First-principles data

Formula & Case & Functional & Remark & Result \\
\hline
the fourth transition state in the aqueous cleavage of the Si-N bond of SiCl(OH)2-NHSiH3 (a cluster model of nitride with leftover Cl) by HF with H3PO4 & 3 further explicit waters, etchant at 1 mol/L, its parts already together, associative path; at this point: Si-O breaks & ωB97M-V/SMD//B3LYP-D4 & - & Wiberg bond index (WBI) for the Si-N bond to the departing group 0.50; charge of the central Si in Knizia's intrinsic atomic orbital scheme 1.73 e; IAO charge on the leaving N -0.93 e \\
fourth transition state in the aqueous cleavage of the Si-N bond of Si(CH2SiH3)(OH)2-NHSiH3 (a cluster model of SiCN) by F⁻ with NH4⁺ & 3 further explicit waters, etchant at 1 mol/L, its parts already together, associative path; at this point: Si-N breaks & ωB97M-V/SMD//B3LYP-D4 & - & Wiberg bond index (WBI) for the Si-N bond to the departing group 0.21; charge of the central Si in Knizia's intrinsic atomic orbital scheme 1.78 e; IAO charge on the leaving N -0.96 e \\
first TS of aqueous Si–N scission in the silicon nitride cluster model SiH(OH)$_{2}$–NHSiH$_{3}$ by HF with added H$_{3}$PO$_{4}$ & 3 further explicit waters, etchant at 1 mol/L, its parts already together, associative path; at this point: Si-F forms and 2 H transfers & ωB97M-V/SMD//B3LYP-D4 & - & Wiberg bond index (WBI) for the Si-N bond to the departing group 0.51; charge of the central Si in Knizia's intrinsic atomic orbital scheme 1.61 e; IAO charge on the leaving N -0.96 e; WBI of the forming Si–F bond 0.18 \\
first intermediate in the aqueous hydrolysis of the Si-N bond of SiF$_{3}$-N(SiH$_{3}$)$_{2}$ (a cluster model of silicon nitride) & 6 further explicit waters, in pure water, associative path; at this point: adduct & ωB97M-V/SMD//B3LYP-D4 & - & Wiberg bond index (WBI) for the Si-N bond to the departing group 0.73; charge of the central Si in Knizia's intrinsic atomic orbital scheme 1.97 e; IAO charge on the leaving N -1.33 e; Wiberg bond order (WBO) of the new silicon–oxygen bond 0.59 \\
SiF$_{3}$-N(SiH$_{3}$)$_{2}$ (silicon nitride cluster model) + HF$_{2}$⁻ in water at the first intermediate of Si-N cleavage & 1 further explicit water, etchant at 1 mol/L, associative path; at this point: adduct & ωB97M-V/SMD//B3LYP-D4 & - & Wiberg bond index (WBI) for the Si-N bond to the departing group 0.74; charge of the central Si in Knizia's intrinsic atomic orbital scheme 1.99 e; IAO charge on the leaving N -1.34 e \\
the second intermediate in the aqueous cleavage of the Si-N bond of Si(NH2)2-NH in the ring Si(NH2)2NH(SiH2NH)3 (a cluster model of silicon nitride) by water & 3 further explicit waters, in pure water, associative path; at this point: adduct & ωB97M-V/SMD//B3LYP-D4 & - & Wiberg bond index (WBI) for the Si-N bond to the departing group 0.45; charge of the central Si in Knizia's intrinsic atomic orbital scheme 1.74 e; IAO charge on the leaving N -0.96 e; Wiberg bond order (WBO) of the new silicon–oxygen bond 0.76 \\
the second intermediate in the aqueous cleavage of the Si-N bond of SiF3-N(SiH3)2 (a cluster model of silicon nitride) by acid hydrolysis with H3O⁺ & 1 further explicit water, etchant at 1 mol/L, associative path; at this point: adduct & ωB97M-V/SMD//B3LYP-D4 & - & Wiberg bond index (WBI) for the Si-N bond to the departing group 0.50; charge of the central Si in Knizia's intrinsic atomic orbital scheme 2.03 e; IAO charge on the leaving N -1.09 e; Wiberg bond order (WBO) of the new silicon–oxygen bond 0.51 \\
the first intermediate in the aqueous cleavage of the Si-N bond of Si(CH3)(NH2)2-NHSiH3 (a cluster model of SiCN) by HO2⁻ (keeping its O-O bond) & 3 further explicit waters, etchant at 1 mol/L, associative path; at this point: adduct & ωB97M-V/SMD//B3LYP-D4 & - & Wiberg bond index (WBI) for the Si-N bond to the departing group 0.73; charge of the central Si in Knizia's intrinsic atomic orbital scheme 1.63 e; IAO charge on the leaving N -1.17 e; Wiberg bond order (WBO) of the new silicon–oxygen bond 0.34 \\
intermediate in the aqueous cleavage of the Si-N bond of Si(SiH3)3-NHSiH3 (a cluster model of silicon-rich nitride) by HF with H3O⁺ & 3 further explicit waters, etchant at 1 mol/L, its parts already together, associative path; at this point: adduct & ωB97M-V/SMD//B3LYP-D4 & - & Wiberg bond index (WBI) for the Si-N bond to the departing group 0.36; charge of the central Si in Knizia's intrinsic atomic orbital scheme 0.44 e; IAO charge on the leaving N -0.95 e; Wiberg bond order (WBO) of the new silicon–fluorine bond 0.36 \\
the third transition state in the aqueous cleavage of the Si-N bond of Si(OH)3-N(CH3)SiH3 (a cluster model of SiCN) by water (helped by H3PO4) & 3 further explicit waters, etchant at 1 mol/L, associative path; at this point: Si-N breaks & ωB97M-V/SMD//B3LYP-D4 & - & Wiberg bond index (WBI) for the Si-N bond to the departing group 0.21; charge of the central Si in Knizia's intrinsic atomic orbital scheme 1.88 e; IAO charge on the leaving N -0.82 e \\
the second intermediate in the aqueous cleavage of the Si-N bond of Si(SiH3)2(NH2)-NHSiH3 (a cluster model of silicon-rich nitride) by HF & 3 further explicit waters, etchant at 1 mol/L, associative path; at this point: adduct & ωB97M-V/SMD//B3LYP-D4 & - & Wiberg bond index (WBI) for the Si-N bond to the departing group 0.37; charge of the central Si in Knizia's intrinsic atomic orbital scheme 0.99 e; IAO charge on the leaving N -0.96 e; Wiberg bond order (WBO) of the new silicon–fluorine bond 0.43 \\
the first intermediate in the aqueous cleavage of the Si-N bond of Si(NHSiH3)2(OH)-NHSiH3 (a cluster model of silicon nitride) by HO2⁻ (keeping its O-O bond) & 3 further explicit waters, etchant at 1 mol/L, associative path; at this point: adduct & ωB97M-V/SMD//B3LYP-D4 & - & Wiberg bond index (WBI) for the Si-N bond to the departing group 0.67; charge of the central Si in Knizia's intrinsic atomic orbital scheme 1.73 e; IAO charge on the leaving N -1.16 e \\
first TS of the aqueous Si(OH)$_{3}$-N(CH$_{3}$)SiH$_{3}$ + HF reaction (Si-N bond breaking, cluster model of SiCN) & 3 further explicit waters, etchant at 1 mol/L, associative path; at this point: Si-F forms & ωB97M-V/SMD//B3LYP-D4 & - & Wiberg bond index (WBI) for the Si-N bond to the departing group 0.50; charge of the central Si in Knizia's intrinsic atomic orbital scheme 1.87 e; IAO charge on the leaving N -0.79 e; WBI of the forming Si–F bond 0.16 \\
the first transition state in the aqueous cleavage of the Si-N bond of Si(NHSiH3)2(OH)-NHSiH3 (a cluster model of silicon nitride) by acetic acid & 3 further explicit waters, etchant at 1 mol/L, associative path; at this point: Si-O forms & ωB97M-V/SMD//B3LYP-D4 & - & Wiberg bond index (WBI) for the Si-N bond to the departing group 0.54; charge of the central Si in Knizia's intrinsic atomic orbital scheme 1.78 e; IAO charge on the leaving N -0.94 e; WBI of the forming Si–O bond 0.09 \\
first intermediate in the aqueous cleavage of the Si-N bond of Si(CH3)2(NH2)-NHSiH3 (a cluster model of SiCN) by HF with HCl & 3 further explicit waters, etchant at 1 mol/L, its parts already together, associative path; at this point: adduct & ωB97M-V/SMD//B3LYP-D4 & - & Wiberg bond index (WBI) for the Si-N bond to the departing group 0.71; charge of the central Si in Knizia's intrinsic atomic orbital scheme 1.61 e; IAO charge on the leaving N -1.12 e; Wiberg bond order (WBO) of the new silicon–fluorine bond 0.42 \\
the first transition state in the aqueous cleavage of the Si-N bond of Si(CH3)2(NH2)-NHSiH3 (a cluster model of SiCN) by OH⁻ with N(CH3)4⁺ & 3 further explicit waters, etchant at 1 mol/L, its parts already together, associative path; at this point: Si-O forms & ωB97M-V/SMD//B3LYP-D4 & - & Wiberg bond index (WBI) for the Si-N bond to the departing group 0.76; charge of the central Si in Knizia's intrinsic atomic orbital scheme 1.55 e; IAO charge on the leaving N -1.16 e; WBI of the forming Si–O bond 0.24 \\
second intermediate in the aqueous cleavage of the Si-N bond of Si(NH2)F2-N(SiH3)2 (a cluster model of silicon nitride) by HF with H3PO4 & 3 further explicit waters, etchant at 1 mol/L, its parts already together, associative path; at this point: adduct & ωB97M-V/SMD//B3LYP-D4 & a structure keeps a stray imaginary mode & Wiberg bond index (WBI) for the Si-N bond to the departing group 0.60; charge of the central Si in Knizia's intrinsic atomic orbital scheme 1.89 e; IAO charge on the leaving N -1.28 e; Wiberg bond order (WBO) of the new silicon–oxygen bond 0.41 \\
third intermediate in the aqueous cleavage of the Si-N bond of SiF2-NH in the ring SiF2NH(SiH2NH)3 (a cluster model of silicon nitride) by HF2⁻ & 3 further explicit waters, etchant at 1 mol/L, associative path; at this point: adduct & ωB97M-V/SMD//B3LYP-D4 & - & Wiberg bond index (WBI) for the Si-N bond to the departing group 0.56; charge of the central Si in Knizia's intrinsic atomic orbital scheme 1.94 e; IAO charge on the leaving N -1.00 e \\